Computed values

PBEsol predicts that Hf2Pt2Sr (No. 139) has a ΔEf of -0.81 eV/atom.
HSE06 predicts that AlPt7 (No. 225) (remark: doubtful) has a D(E) averaged from about 0.2 eV below to about 0.2 eV above EF of 0.861 states/eV per atom.